We ran TASK on r2SCAN geometries on InP (F-43m) with a substitutional scandium concentration of 1.2×10²¹ cm⁻³ (6.25% of the indium sublattice) (periodically arranged neutral impurities, cell dimensions from r2SCAN+rVV10 for the undoped crystal, no spin-orbit interaction) (remark: the same calculation in HSE06 missed its lab check) and found that its calculated change in the band gap on doping (between the host-like band edges) is 0.290 eV.
We ran r2SCAN on the F-43m AlP host with sulfur incorporated at 3.12% of the phosphorus lattice positions (7.6×10²⁰ cm⁻³) (neutral dopants arranged periodically, fixed undoped r2SCAN cell, without spin-orbit interaction) (remark: the same calculation in HSE06 missed its lab check) and found that its calculated change in the band gap on doping (between the host-like band edges) is 0.015 eV.
When MgZnO₂ (space group 26, Pmc2₁) with an Ga concentration of 6.6×10²⁰ cm⁻³ on Zn sites (3.12% of them) (ordered alloy, periodic dopants in charge state q = 0, undoped lattice parameters from r2SCAN, w/o SOC) is calculated with TASK on r2SCAN geometries (remark: the same calculation in HSE06 missed its lab check), the calculated change in the band gap on doping (between the host-like band edges) is -0.098 eV.
When AlAs (F-43m) with a substitutional cadmium concentration of 1.4×10²¹ cm⁻³ (6.25% of the aluminum sublattice) (neutral dopants arranged periodically, fixed undoped r2SCAN cell, without spin-orbit interaction) is calculated with LAK on r2SCAN geometries (remark: the same calculation in HSE06 missed its lab check), the calculated change in the band gap on doping (between the host-like band edges) is -0.130 eV.
When the F-43m InSb host with calcium incorporated at 3.12% of the indium lattice positions (4.5×10²⁰ cm⁻³) (periodically arranged neutral impurities, cell dimensions from r2SCAN+rVV10 for the undoped crystal, no spin-orbit interaction) is calculated with LAK on r2SCAN geometries (remark: the same calculation in HSE06 missed its lab check), the calculated change in the band gap on doping (between the host-like band edges) is 0.070 eV.
We ran TASK on r2SCAN geometries on the F-43m InSb host with silicon incorporated at 6.25% of the indium lattice positions (9.0×10²⁰ cm⁻³) (periodically arranged neutral impurities, cell dimensions from r2SCAN+rVV10 for the undoped crystal, no spin-orbit interaction) (remark: the same calculation in HSE06 missed its lab check) and found that its calculated change in the band gap on doping (between the host-like band edges) is -0.171 eV.
When β-Ga₂O₃:Re (C2/m) with [Re] = 1.6×10²¹ cm⁻³ (4.17% of the Ga sites) (ordered neutral dopants, site CN = 6 (O neighbors), undoped-host lattice (r2SCAN), site sym. m, w/o SOC) is calculated with HSE06 on r2SCAN geometries (remark: this method missed its lab check; other states lie between the host-like edges), the calculated change in the band gap on doping (between the host-like band edges) is 0.157 eV.
We ran TASK on r2SCAN geometries on GaAs (F-43m) with a substitutional phosphorus concentration of 1.4×10²¹ cm⁻³ (6.25% of the arsenic sublattice) (neutral dopants arranged periodically, fixed undoped r2SCAN cell, without spin-orbit interaction) (remark: the same calculation in HSE06 missed its lab check) and found that its calculated change in the band gap on doping (between the host-like band edges) is 0.036 eV.
When 2H-MoS2 (P63/mmc) with Sb on 2.08% of the S sites (7.7×10²⁰ cm⁻³) (bulk layered crystal, periodic array of neutral dopants, at the undoped r2SCAN+rVV10 lattice, no spin-orbit coupling) is calculated with LAK on r2SCAN+rVV10 geometries (remark: the same calculation in HSE06 missed its lab check), the calculated change in the band gap on doping (between the host-like band edges) is -0.085 eV.
We ran TASK on r2SCAN geometries on GaN (P63mc) with Bi on 2.78% of the N sites (1.2×10²¹ cm⁻³) (periodic array of neutral dopants, at the undoped r2SCAN lattice, no spin-orbit coupling) (remark: the same calculation in HSE06 missed its lab check; other states lie between the host-like edges) and found that its calculated change in the band gap on doping (between the host-like band edges) is 0.141 eV.
We ran TASK on r2SCAN geometries on Zn₂SnO₄ (P₄₁₂₂) doped to 3.1×10²¹ cm⁻³ with Cl on the O sublattice (6.25% of sites) (periodic array of neutral dopants, site beside 3 Zn and 1 Sn, at the undoped r2SCAN lattice, no spin-orbit coupling) (remark: the same calculation in HSE06 missed its lab check) and found that its calculated change in the band gap on doping (between the host-like band edges) is -0.043 eV.
We ran LAK on r2SCAN geometries on Zn2SnO4 (P4122) with Ti on 25% of the Sn sites (3.1×10²¹ cm⁻³) (periodic array of neutral dopants, at the undoped r2SCAN lattice, no spin-orbit coupling) (remark: the same calculation in HSE06 missed its lab check) and found that its calculated change in the band gap on doping (between the host-like band edges) is 0.317 eV.